| compound | symmetry | system | functional | density [g/cm³] | cohesive energy [eV/atom] |
|---|---|---|---|---|---|
| TlCo2SbO6 | R-3, no. 148 | no spin | r²SCAN+rVV10 | 6.79 | 4.53 |